r2SCAN meta-GGA predicts that O6 Po1 Sr3 (P2_1/c) has a net magnetic moment μ of 0.00 μB per atom. r2SCAN+U predicts that Lu2 Ni2 O7 (Fd-3m) has a net magnetic moment μ of 0.00 μB per atom. r2SCAN+rVV10 gives GaAl4Se8 (F-43m) a net magnetic moment μ of 0.00 μB per atom. r2SCAN meta-GGA predicts that Ba2Pd3 (Cmce) has a net magnetic moment μ of 0.00 μB per atom. r2SCAN+rVV10 gives Se6 Sn5 (C2/m) a net magnetic moment μ of 0.00 μB per atom. r2SCAN+rVV10 predicts that Ba2 La3 Pt3 (P6_3/mcm) has a net magnetic moment μ of 0.00 μB per atom. r2SCAN+rVV10 gives Al1 Ga1 Te2 (I4/mcm) a net magnetic moment μ of 0.00 μB per atom. r2SCAN meta-GGA predicts that Pd2InAl (P4/mmm) has a net magnetic moment μ of 0.00 μB per atom. rev-vdW-DF2 gives Pb1 S1 (P-6m2) a net magnetic moment μ of 0.00 μB per atom. r2SCAN+rVV10 gives O8 Re2 Tl1 (P-1) a net magnetic moment μ of 0.00 μB per atom. r2SCAN meta-GGA predicts that CsNb30C17O6 (C2/m) has a net magnetic moment μ of 0.00 μB per atom. r2SCAN meta-GGA predicts that Al1 Si1 Te2 Zr2 (P-4m2) has a net magnetic moment μ of 0.00 μB per atom. r2SCAN+rVV10 predicts that Nb2 O7 Sn2 (C2/c) has a net magnetic moment μ of 0.00 μB per atom. r2SCAN meta-GGA predicts that C2 Ta1 Ti1 (P4/mmm) has a net magnetic moment μ of 0.00 μB per atom. r2SCAN+rVV10 predicts that Hf4 N8 Sc3 (R-3m) has a net magnetic moment μ of 0.00 μB per atom. r2SCAN+rVV10 predicts that Na2TaNbTe4 (P-6m2) has a net magnetic moment μ of 0.00 μB per atom.